Within r2SCAN+rVV10, Pd5As3 (Pnma) is found to have a volume of 16.0 Å³/atom.
Within r2SCAN+U, ScTi3O6 (I2_13) is found to have a density of 4.20 g/cm³ and an energy above competing phases of 20 meV/atom.
Within r2SCAN+rVV10, Zn3SnSe5 (R3m) is found to have a net moment of 0.00 μB/atom.
GdCu3O3 (P63/mmc) was studied in r²SCAN, where its calculated band gap equals 0.00 eV.
Within r2SCAN+rVV10, C3Sb5As (P-1) is found to have a volume of 23.0 Å³/atom.
VCu (Pbcm) was studied in r²SCAN, where its energy of formation equals 0.01 eV/atom.
Within r2SCAN+rVV10, In2SbSe5 (P3m1) is found to have a net moment of 0.00 μB/atom.
Within r2SCAN+U, Li2GaMoO4 (P2/c) is found to have a net moment of 0.00 μB/atom.
Within HSE, Cs2TlInS4 (C2) is found to have a volume of 37.4 Å³/atom.
NaHgAs (Pnma) was studied in r2SCAN+rVV10, where its volume equals 22.7 Å³/atom.
Y2ScN3 (Pnma) was studied in r²SCAN, where its net moment equals 0.00 μB/atom.
Within r2SCAN+rVV10, NiRh2Sb3 (P6_3/mmc) is found to have a net moment of 0.00 μB/atom.
Within r2SCAN+rVV10, AgRuS3 (Pca2_1) is found to have a volume of 16.2 Å³/atom.
NbMo2N3 (Pmn2_1) (compare: mixture) was studied in RPBE, where its volume in RPBE equals 10.56 Å³ per atom and its formation energy in RPBE equals -0.454 eV per atom.
Within r²SCAN, BaAg (Pm-3m) is found to have a net moment of 0.00 μB/atom.
Pt4Si (Pmma) was studied in r²SCAN, where its volume equals 15.4 Å³/atom.